Calculations on the (110) facet of tetragonal WRu$_3$CoSi$_5$ (P4mm) (film thickness 8.2 Å) with DFT-PBEsol yield an E$_{surf}$ of 1.69 J/m^2.
With DFT (r2SCAN), we obtain for rhombohedral Fe$_3$Co$_2$Ni$_2$ (R3m) a formation energy of 0.03 eV atom⁻¹.
Calculations on the (11$\bar{2}$0) facet of hexagonal Ru$_7$Co (P$\bar{6}$m2) (film thickness 5.4 Å) with DFT (r2SCAN) (remark: doubtful) yield a calculated energy gap of 0.00 eV.
With DFT (r2SCAN), we obtain for Cu incorporated on the Mn sublattice (CuMn) in tetragonal Hf$_2$MnRh (P4/mmm) (1 in every 8 substituted) a ΔE$_{sub}$ of 0.41 eV.